DFT results

| Compound | Space group | System | Functional | d_min(Li–As), q = 0 [angstrom] | Displacement of Li from the lattice site in charge state 0 [angstrom] | d_min(Li–As), q = -1 [angstrom] | Displacement of Li from the lattice site in charge state -1 [angstrom] | d_min(Li–As), q = -2 [angstrom] | Displacement of Li from the lattice site in charge state -2 [angstrom] |
|---|---|---|---|---|---|---|---|---|---|
| CuAu-ordered GaAlAs2 | P-4m2 | Li on Al's site, an ordered alloy | r²SCAN | 2.39 | 0.02 | 2.42 | 0.00 | 2.41 | 0.02 |